r2SCAN meta-GGA run on PdCu5Au6 (Immm) finished: CIELAB lightness L* = 83, a* = 0.00, CIELAB b* = 10, C* (CIELAB color) = 10
r2SCAN meta-GGA run on NbRuPtCu (Pmmm) finished: CIELAB lightness L* = 84, a* = 0.00, CIELAB b* = 0.00, C* (CIELAB color) = 0.00
r2SCAN+rVV10 run on Ag3SiTe4 (I-42m) finished: CIELAB lightness L* = 56, a* = 3, CIELAB b* = -3, C* (CIELAB color) = 4
r2SCAN meta-GGA run on CaCuAu (C2/m) finished: CIELAB lightness L* = 83, a* = -5, CIELAB b* = 7, C* (CIELAB color) = 9